Simulation summary

Within PBEsol, ZrCoSi [P$\bar{6}$2m, No. 189] is found to have a bulk elastic modulus of 187 GPa.

Within HSE06, Bi$_{3}$B$_{4}$Br$_{5}$ [P1, No. 1] is found to have a calculated direct gap E$_{g}$^dir of 1.66 eV.